Simulation summary

## diamond-cubic germanium (No. 227), N–vacancy pair (v$_\text{Ge}$–N$_\text{Ge}$), at the measured lattice, charge 0, spin 1/2, about Cs symmetry, nucleus: Ge with 4 Ge at 2.44 to 2.48 Å, 5.86 Å from the atom with the most spin, mean of 2 alike
HSE results
remark: probably depends on the cell's size; sensitive to the k-mesh; rough, as it's sensitive to the k-mesh; the isotropic part lacks core polarization
isotropic ⁷³Ge hyperfine coupling a: -10.8 MHz
axial ⁷³Ge hyperfine coupling b (A∥ = a + 2b): -2.28 MHz